Compound  Case  Method  Remark  Shortest O(adsorbate)-Ta(surface) bond length [Å]
dicobalt hexacarbonyl tert-butylacetylene adsorbed on bare cubic TaN(100), distorted  coverage 0.65 per nm², intact  rev-vdW-DF2  partly dissociated, with a bond stretched by over 18%; the thin slab distorts; the surface is metastable, as it has a lower form  2.13